Simulation summary

- Lu3HfPd4 (space group Cm), +1.6% uniaxial strain along [001]: DFT (r2SCAN) cell volume per atom 20 Å3/atom